* Lu₂OSeF₂ in No. 166: r2SCAN average electron effective mass 1.14 m₀
* Sc₃InYN₅ in No. 44: r2SCAN average electron effective mass 0.34 m₀
* RbTlTeSe4 in Cm: PBEsol average electron effective mass 0.21 m₀
* InAl₅As₃P₃ in No. 156: r2SCAN average electron effective mass 0.33 m₀